According to MACE-MPA-0 (machine-learned potential), Ba$_{2}$SbNbO$_{6}$ (P4/mmm) has a stiffness matrix element C44 of 44.00 GPa.
According to rigid-ion Morse (force field), argutite (germanium dioxide) ([110], [001] shear strain component = +3.38%) has a lowest zone-center optical phonon frequency (negative if imaginary) of 211.3 cm⁻¹.
At the GGA-PBE level, Fe5Mo3 (Im-3m) (+1.2% biaxial strain in the (111) plane) shows a net magnetic moment μ of 1.21 μB/atom.
At the r2SCAN+rVV10 level, GeSb$_{2}$S$_{4}$ (R3m) (remark: doubtful: the gap is so narrow that the bands may be inverted) shows a directionally averaged hole effective mass (harmonic mean) of 1.745 mₑ.
According to r²SCAN, Ti$_{7}$NiSi$_{8}$ (Pm) ((001)-plane biaxial strain: -1.2%) has a D(E) averaged from about 0.4 eV below to about 0.4 eV above E$_{F}$ of 0.519 states/eV per atom, a strain energy of 3.690 meV per atom and an avg. in-plane stress (+ = tension) of -3.395 GPa.
According to GGA-PBEsol, GaAl$_{2}$B$_{2}$N$_{5}$ (Cm) (-2% uniaxial deformation along [001]) has an a of 15.03 Å, a lattice constant b of 2.892 Å, a length of lattice vector c of 4.100 Å, a density ρ of 4.172 g/cm^3, an avg. NN distance r$_{NN}$ of 1.683 Å and a minimum first-shell coordination distance d$_{min}$ of N of 1.562 Å.
At the GGA-PBEsol level, ordered In$_{0.5}$Al$_{0.5}$N (Pna2$_{1}$) shows an energy per atom referenced to the P$\bar{6}$m2 structure of -354.5 meV per atom.
According to LDA, KLiBi$_{2}$O$_{6}$ (R3) has a calculated E$_{gap}$ of 0.32 eV.
According to SCAN, AuAg2Sn (Pmm2) (+1.6% biaxial strain in the (010) plane, other dimensions held) has a D(E) averaged from about 0.2 eV below to about 0.2 eV above E$_{F}$ of 0.283 states/eV per atom.
At the LDA level, C15 TaV$_{2}$ (Fd$\bar{3}$m) (with the lattice vectors of HfV$_{2}$) shows a D(E) averaged from about 0.2 eV below to about 0.2 eV above E$_{F}$ of 1.421 states/eV per atom.
According to PBE+D3(BJ), Bi$_{2}$Sb$_{2}$Se$_{3}$Te$_{3}$ (Cm) (+3% biaxial (001) strain at constant perpendicular cell length) has a strain energy of 12.71 meV per atom and an avg. in-plane stress (+ = tension) of 2.049 GPa.
At the PBE0 level, Li$_{2}$SnN$_{2}$ (P$\bar{3}$m1) shows a calculated E$_{gap}$ of 3.90 eV.
At the GGA-PBE level, HfZr5N6 (C2/m) (+1.5% uniaxial strain along [001]) shows a D(E) averaged from about 0.4 eV below to about 0.4 eV above E$_{F}$ of 0.325 states/eV per atom, a strain energy of 3.020 meV per atom and a uniaxial normal stress (compression negative) of 5.554 GPa.
According to GGA-PBEsol, Mg$_{2}$CdZn$_{3}$Se$_{6}$ (P3m1) has a CBM effective mass of 0.11 mₑ.
At the GGA-PBE level, rock-salt lanthanum arsenide (Fm$\bar{3}$m) (-3.6% biaxial (001) strain at constant perpendicular cell length) (remark: without LO-TO splitting) shows a highest-frequency Γ mode without LO–TO splitting of 159 cm⁻¹.
According to LDA (VWN), TiSnS$_{4}$ (P$\bar{3}$m1) (with the lattice vectors of HfSnS$_{4}$) (remark: doubtful) has a CBM effective mass of 0.76 mₑ.